Calculated properties

## Ca2I2O [#166]
r2SCAN+rVV10 results
total magnetic moment per atom: 0.00 μB/atom

## CaMnCl4 [I41/a]
r2SCAN+U+rVV10 results
total magnetic moment per atom: 0.00 μB/atom

## calcium vanadium sulfide Ca2V3S5 [#84]
r²SCAN results
total magnetic moment per atom: 0.00 μB/atom

## HgO (mercuric oxide) [#151]
r2SCAN+D4 results
total magnetic moment per atom: 0.00 μB/atom

## BC3N3Sr2 [#8]
r²SCAN results
total magnetic moment per atom: 0.00 μB/atom

## GaMgO5P [#12]
r²SCAN results
total magnetic moment per atom: 0.00 μB/atom

## Au2InGa [P63/mmc]
r²SCAN results
total magnetic moment per atom: 0.00 μB/atom

## La2MgHfO6 [P21/c]
PBE results
total magnetic moment per atom: 0.00 μB/atom

## AlOF [P31m]
r2SCAN+D4 results
total magnetic moment per atom: 0.00 μB/atom

## cubic antiperovskite AlLa3N
r²SCAN results
total magnetic moment per atom: 0.00 μB/atom

## cesium iron gold chloride Cs2FeAuCl6 [#139]
r2SCAN+U+rVV10 results
total magnetic moment per atom: 0.00 μB/atom

## cobalt manganese oxide CoMn3O4 [#6]
HSE06 results
total magnetic moment per atom: 0.25 μB/atom